According to PBEsol ΔSCF on r2SCAN+rVV10 geometries, an O atom (in a molecule with no bond to the surface; bonded to C and Pd; one of 4 alike) of intact adsorbed Pd(acac)2 on α-cristobalite SiO2(101) with 4.9 single silanols per nm² (coverage 0.61 per nm²) (remark: its lab check passed, but had no case like this) has a core-level O 1s binding energy (from the vacuum level of the adsorbate-free surface, calibrated to one measured line) of 537.99 eV and a core-level O 1s binding-energy shift (relative to the substrate's own line) of 0.05 eV.